DFT results

Formula; Space group; Case; Method; Remark; Result
amorphous Si3N4 with 4.3 NH2 and 4.3 NH per nm²; -; "reaction N-H* + HfI4 → N-HfI3* + HI at a full inhibitor layer of acetylacetone (enol) (bound by Hacac + NH2* → C5H7O2* + NH3; 3.4 per nm²), less one molecule per cell,, 1.16 nm² cell, gas at 10 Pa"; transition-state theory on rev-vdW-DF2//r2SCAN+rVV10; "not checked against measurements; from a constrained structure, not a true saddle; its edge-sharing tetrahedra may be unusually reactive; one patch of a glass that a learned potential made; the slab has a lower form; with estimated vibrations"; "log10 of the site-normalized net reaction rate in s⁻¹ at 150 °C, with competing channels neglected -25.1; log10 of the site-normalized net reaction rate in s⁻¹ at 250 °C, with competing channels neglected -19.0; log10 of the site-normalized net reaction rate in s⁻¹ at 350 °C, with competing channels neglected -16.4"
TiB2; P6/mmm; dissolved Al, rich limits set by the pure elements or spontaneous vacancies, ignoring other compounds; DFT-r2SCAN; "this method missed its lab check; may not be converged with the cell's size; this route is in doubt"; "activation energy for Ti-vacancy-mediated diffusion at equilibrium under Ti-rich conditions, referenced to the most stable site 11.19 eV; equilibrium Ea for Ti-vacancy-assisted diffusion from the ground-state site, B-rich 7.39 eV"
gaseous WOBr2; -; name: dibromooxotungsten; ωB97M-V without VV10//ωB97X-D3(BJ); a ground state's spin is unsure; μ_tot 0.82 D
inward diffusion of H at the Si-terminated MnP-type RhSi(011) surface; -; axes b < a < c, 1.3 H atoms/nm², from its most stable site up to 2.15 Å deep to that 2.15 to 4.3 Å deep, no tunneling; r2SCAN+rVV10 + harmonic transition-state theory on rescaled rev-vdW-DF2 geometries and vibrations; not checked against measurements; "common logarithm of the first-order rate constant (s⁻¹) at 200 °C 7.6; common logarithm of the first-order rate constant (s⁻¹) at 300 °C 8.6; common logarithm of the first-order rate constant (s⁻¹) at 400 °C 9.3"
wurtzite GaN; P63mc; Zn on Ga's site, in its lowest form at each charge; DFT-HSE06; not checked against measurements; "change in defect formation energy at -1.5% volumetric strain under hydrostatic deformation, charge state 0 39 meV; change in defect formation energy at +1.5% volumetric strain under hydrostatic deformation, charge state 0 -44 meV; change in defect formation energy at -2% biaxial strain in the (001) plane for charge state 0 2 meV; change in defect formation energy at +2% biaxial strain in the (001) plane for charge state 0 -80 meV; ΔE_form (-1% strain, uniaxial stress ∥ [100], q = 0, most stable orientation) -19 meV; ΔE_form (+1% strain, uniaxial stress ∥ [100], q = 0, most stable orientation) -36 meV"
clean Ru(0001); -; "dichlorobis(cyclopentadienyl)hafnium adsorbed on a full inhibitor layer of aniline (bound by aniline → C6H6N* + ½ H2; 1.9 per nm²), 1.57 nm² surface unit cell"; transition-state theory on r2SCAN+rVV10; "not checked against measurements; with estimated vibrations"; "activation energy for molecular desorption from the Arrhenius equation at 250 °C 1.14 eV; log10 of the desorption prefactor of the molecularly adsorbed species in s⁻¹ at 250 °C 18.6; log10 of the molecular desorption rate constant in s⁻¹ at 150 °C 5.0; log10 of the molecular desorption rate constant in s⁻¹ at 250 °C 7.6; log10 of the molecular desorption rate constant in s⁻¹ at 350 °C 9.3"
gaseous MoO2Cl2(AsH3); -; name: (arsine)dichlorodioxomolybdenum; ωB97X-D3(BJ); -; "r(Mo-O) (center to ligand) 1.662 Å; r(Mo-Cl) (center to ligand) 2.293 Å; internuclear separation R(Mo–As) 2.870 Å; bond angle ∠(As–Mo–Cl) 77 deg; smallest angle between Mo–As and Mo–O bonds at the same Mo atom 86 deg; widest angle at molybdenum between Mo–As and Mo–O bonds 168 deg"
gaseous Ru(CO)4(NMe3); -; -; ωB97M-V//PBE0-D3(BJ); -; electronic ground-state spin multiplicity 1
methyl-functionalized amorphous SiO2 (model of SiOCH) with 2.8 Si-CH3/nm² and 1.4 OH/nm²; -; reaction O-H* + Si2Cl6 → O-Si(SiCl3)Cl2* + HCl, cell footprint 1.45 nm², gas pressure set to 10 Pa; transition-state theory on ωB97M-V//r2SCAN+rVV10; "r2SCAN+rVV10 missed its lab check on sticking probabilities; one patch of a glass that a learned potential made; the slab may have a lower form"; "log10 of the site-normalized net reaction rate in s⁻¹ at 150 °C, with competing channels neglected -5.7; log10 of the site-normalized net reaction rate in s⁻¹ at 250 °C, with competing channels neglected -5.0; log10 of the site-normalized net reaction rate in s⁻¹ at 350 °C, with competing channels neglected -4.5; log10 of the site-normalized net reaction rate in s⁻¹ at 450 °C, with competing channels neglected -4.1"
Y-doped polar orthorhombic HfO2 (Pca2₁) with Y on 18.8% of cation sites and charge-compensating vacancies on 4.69% of O sites; -; relaxed lattice parameters and positions (zero stress), one Hf26Y6O61 SQS, no configurational averaging; DFT-HSE06; "not checked against measurements; the polar phase is strongly distorted"; "VRH bulk modulus 203 GPa; arithmetic mean of the Voigt and Reuss shear moduli 91 GPa"
aqueous [WO2Cl(OH)3]²⁻; -; distorted octahedral, singlet; ωB97M-V/SMD//B3LYP-D4 with no outer waters; -; "Wiberg bond order of the W–Cl bond 0.21; minimum Wiberg index of the W=O bonds 1.52; maximum W–O(oxo) Wiberg bond index (WBI) 1.60; lowest W–hydroxide bond order (Wiberg) 0.56; maximum W–OH Wiberg bond index 0.68"
Ga–O cleavage of [Ga(OH)3-OSi(OH)3]⁻(aq) by OH⁻(aq) (Ga silicate cluster model); -; explicit solvation by 3 extra waters, 1 molar etchant, hydrolytic mechanism; B3LYP-D4/C-PCM; "this method missed its lab check; continuum solvation is poor at so high a charge; the metal has fewer neighbors than in many solids, so may react far more easily than its film; the metal may hold too few waters; ωB97M-V's barriers on metals are below measured ones; forms with a further bridge, which can be much lower, were left out"; Gibbs energy change at 25 °C on going from the structure at the foot of the ωB97M-V barrier to the one at its top 45.7 kJ/mol
H-passivated Si(100)-2×1 surface made up of H–Si–Si–H dimers; -; "band of the skeletal bend at N bonded to two C and Hf (mixed with the skeletal bend at Hf bonded to three N and Si; Hf-N stretch of N bonded to two C and Hf; the lower in wavenumber of 2 such; one mode per cell) at the reacting site after the step Si-H* + Hf(NEtMe)4 → Si-Hf(NEtMe)3* + HNEtMe, 1.2 nm² supercell"; r2SCAN+rVV10; the product may have lower forms; "harmonic wavenumber 387 cm^-1; harmonic band position after H → D exchange 345 cm^-1"
copper; Fm-3m, No. 225; Cu vacancy at the coherent (111) twin boundary; DFT-r2SCAN; -; defect relaxation volume away from the fault, in the bulk-like region -3.8 Å^3
gaseous diisopropyltellurium (Te(iPr)2); -; Te atom (bonded to 2 C), isolated molecule; HSE06 ΔSCF on r2SCAN+rVV10 geometries; its lab check passed, but lacked some of these elements; core-level Te 3d5/2 binding-energy shift (relative to Te bonded to 2 C in gaseous TeEt2) -0.32 eV
m-hafnia; -; N–N defect pair (N_O–N_O), charge +2, spin 1, on the O site with 3 Hf at a mean 2.08 Å and the O site with 3 Hf at a mean 2.08 Å, about C1 symmetry; r2SCAN on HSE06 geometries; "such values missed their lab check; not corrected for spin contamination; values under 150 MHz may be the supercell's"; "DSS 18485 MHz; absolute value of the rhombic ZFS parameter E (spin-spin part) 88 MHz"
amorphous InGaZnO4 of low density (5.24 g/cm³); -; O atom (neighbours Ga at 1.85 Å (which has 4 O), In at 2.07 Å (5 O), Zn at 2.07 Å (5 O)), defect-free, quenched sample 2, 1 eV broadening, energy scale calibrated to ZnO's measured peak; r2SCAN with half a core hole; "such values missed their lab check; a learned potential made the glass"; "X-ray absorption onset E_onset at the O K edge (0.25 Mb criterion) 531.76 eV; O K-edge absorption centroid position in the 528–548 eV window 538.77 eV; E_peak of the O K-edge absorption (single peak) 535.0 eV"
Y-doped polar orthorhombic HfO2 (Pca2₁) with Y on 6.25% of cation sites and charge-compensating vacancies on 1.56% of O sites; -; Hf30Y2O63 SQS (one configuration), (111) film, in-plane strain -3% biaxial, single domain, long axis labelled 1, polarization axis labelled 3 with its sense taken from the fluorite parent; DFT (LDA); not checked against measurements; "C11 454 GPa; C22 420 GPa; C33 396 GPa; C23 151 GPa; C13 172 GPa; C12 209 GPa"
amorphous In-Ga-Zn-O (In:Ga:Zn = 5:1:6); -; O atom (bonded to 3 In at 2.07 to 2.20 Å), sample 2, generated by quenching, no defect introduced; HSE06 on r2SCAN geometries; "such values missed their lab check; a learned potential made the glass; the sign means little, as η is near 1"; NQCC C_Q for ¹⁷O -3.18 MHz
isolated system of one neutral manganese atom and one neutral germanium atom; -; spin treatment: unrestricted, state: lowest found; scalar-relativistic ωB97M-V; unlike r2SCAN's; number of excess majority-spin electrons at a distance of 1.4 Å 3
gas-phase reaction RhCp(CO)2 → RhCp(CO) + CO; -; -; ωB97M-V//PBE0-D3(BJ); "not checked against measurements; a ground state's spin is unsure"; reaction enthalpy at 298 K 209.9 kJ/mol
clean CoSi2(111) with the surface stacking sequence Si/Co/Si; -; "surface Co atom (bonded to 7 Si, and to S of the adsorbate; 0.7 Å below the adsorbate-free surface's top heavy atom) beside reacted COS (split into CO (on Co) and S (on Co and Si)), θ = 0.91 nm⁻²"; RPBE ΔSCF on r2SCAN+rVV10 geometries; "its lab check passed, but had no case like this; other products may be lower"; Co 2p3/2 core-level shift with respect to the substrate line -0.24 eV
bare TiN(100) surface; -; full inhibitor layer of bis(dimethylamino)dimethylsilane (bound by SiMe2(NMe2)2 → SiC4H12N* + C2H6N*), A = 1.78 nm², θ = 1.1 molecules nm⁻²; r2SCAN+rVV10; -; "diameter of the largest hole left once the weakest-bound molecule is removed 9.0 Å; van der Waals surface coverage 0.72; largest opening diameter 2.9 Å; mean molecular height above the surface, measured to the topmost atom 4.0 Å"
the aqueous cleavage of the Si-O bond of Si(OSiH3)2(OH)-OSiH3 (a cluster model of SiO2) by H3PO4 with H3O⁺; -; 3 further explicit waters, etchant at 1 mol/L, its parts already together, associative path; LC-ωPBE-D3(BJ)/SMD//B3LYP-D4; "this method missed its lab check; the change with temperature is unreliable"; "log10 of the Eyring rate constant per bond (s⁻¹) at 80 °C and 1 M preassociated etchant 1.4; log10 of the Eyring rate constant per bond (s⁻¹) at 160 °C and 1 M preassociated etchant 1.4"
the gas-phase reaction HfF(OH)3 → Hf(OH)3 + F; -; -; a collision-limit estimate on ωB97M(2)//PBE0-D3(BJ); not checked against measurements; "upper limit of log10 k∞ (k∞ in s⁻¹) at 200 °C -56.1; upper limit of log10 k∞ (k∞ in s⁻¹) at 300 °C -43.5; upper limit of log10 k∞ (k∞ in s⁻¹) at 400 °C -34.6"
amorphous In-Ga-Zn-O (In:Ga:Zn = 5:1:3); -; "In atom (bonded to 4 O; 3.60 Å from the defect) at an O vacancy holding one H (charge +1; as H on metal; the missing O was bonded to 1 Ga and 2 Zn; nearest metals Ga at 1.8 Å, Zn at 2.0 Å, Zn at 2.3 Å, Zn at 2.9 Å and Zn at 3.2 Å)"; DFT-r2SCAN; "such values missed their lab check, which had only other elements; a learned potential made the glass"; "¹¹⁵In quadrupole coupling C_Q (eQV_zz/h) -296 MHz; asymmetry parameter of the nuclear quadrupole interaction 0.58"
V_O+H complex in a-InGaO with In:Ga = 1:2; -; 22 electron-trapping sites sampled, Fermi level at the CBM; HSE06 (relaxed in HSE06); "a learned potential made the glass; not checked against measurements"; share of sites most stable in charge state +1 100 %
anatase-phase TiO2 with 2 Mg substituted for Ti and 2 O atoms removed in a cell of 8 formula units; -; lowest-energy config. found, stress σ = 0, s.g. P21, ideal anatase axes a ≤ b; DFT (LDA); "not checked against measurements; the anatase cell is probably only metastable; the anatase cell is partly reconstructed"; "a-axis length 3.424 Å; b-axis length 3.781 Å; c-axis lattice constant 10.070 Å; cell volume divided by the number of formula units 32.57 Å^3; largest absolute difference between a cell angle and 90° 2.1 deg"
surface reaction CHC(O)CHC(C)O_ads → CC(O)CHC(C)O_ads + H_ads on single-crystal Mo(111); -; -; RPBE//rev-vdW-DF2; not checked against measurements; reaction energy with each species adsorbed separately 0.29 eV
cyclopentadienyl on Al3Sc(111) with mixed Al–Sc termination; -; 1.16 nm² surface supercell; rev-vdW-DF2; "at best metastable in rev-vdW-DF2; a forced packing, past saturation"; "Φ at 4.3 adsorbates per nm² 4.31 eV; Bader net charge per adsorbed species (mean) at 4.3/nm² -0.66 e"
borophosphosilicate glass with three B and two P to 14 Si (modelled as Si28B6P4O75); -; one triplet O2 molecule, at one cell's bottleneck, in a ring of 4 Si, 1 B, 2 P and 7 O atoms, centred 1.82 Å from the nearest atom of the undisturbed glass, closest contact O to O 2.43 Å; r2SCAN+rVV10; "not checked against measurements; the glass is a bond-switching model; the search can miss sites where the gas takes an electron or reacts"; "permeation barrier (highest point on the lowest-barrier path through the glass, relative to the free gas) 1.03 eV; diffusion activation energy ED (maximum along the most favourable pathway through the glass, measured from the most stable site) 1.32 eV; zero-point energy correction to the permeation barrier 0.06 eV"
bixbyite In2O3; Ia-3; Cr on In's site, on the In site with 6 O neighbours at a mean 2.19 Å, net spin 2 μB at charge +1 and 3 μB at charge 0, in a metastable form at charge 0; DFT-HSE06; -; "trap level Et − Ev (+/0) 1.52 eV; trap depth Ec − Et (+/0) 1.09 eV"